With HSE06, we obtain for a neutral interstitial H atom in La<sub>3</sub>MoO<sub>6</sub> (R-3, rhombohedral) (40-atom cell) (remark: not the ground state) a calculated maximum gap around the Fermi energy of 2.541 eV, a calculated E<sub>LUMO</sub> − E<sub>HOMO</sub> of 2.541 eV and a largest atomic spin magnetic moment of 2.060 Bohr magnetons.
With HSE12s, we obtain for hP12-WB2 (P63/mmc) a density of states N(E) averaged over approximately E<sub>F</sub> ± 0.4 eV of 0.214 states/eV per atom.
With optB88-vdW, we obtain for the (001) surface of PdBiTe (P213) (10.0 Å film) a density of states N(E) averaged over approximately E<sub>F</sub> ± 0.2 eV of 0.452 states/eV per atom.
Calculations on a neutral Au antisite on the In site in Au<sub>7</sub>CuIn<sub>2</sub>Sb<sub>2</sub> (C2/m, monoclinic) (24-atom cell) with r2SCAN yield a density of states N(E) averaged over approximately E<sub>F</sub> ± 0.4 eV of 0.402 states/eV per atom.
Calculations on In substituting for Mn in Ca<sub>2</sub>MnO<sub>3</sub> (P-3m1, trigonal) (1 in 4) with PBEsol yield a largest atomic spin magnetic moment of 4.280 Bohr magnetons.
With HSE06, we obtain for the Ta<sub>2</sub>PdAl<sub>3</sub>(10-10) surface (P6<sub>3</sub>/mmc, hexagonal) (8.9 Å film) a calculated band gap of 0.00 eV.
Calculations on the (100) surface of ZrPd3 (I4/mmm) (4.0 Å film) with PBEsol yield a γ<sub>surf</sub> of 2.15 J/m2.
Calculations on Sn on the Pt site (Sn_Pt) in Ca2PtNiN (P4/mmm) (1 in 6) with HSE06 yield a substitutional energy of 1.32 eV.